Ce5Fe2B6 (R-3m)
functional: r2SCAN
interband ε2 (0.5 eV): 57
interband ε2 (0.75 eV): 52
interband ε2 (1 eV): 40
interband ε2 (1.25 eV): 29
interband ε2 (1.5 eV): 27
interband ε2 (2 eV): 22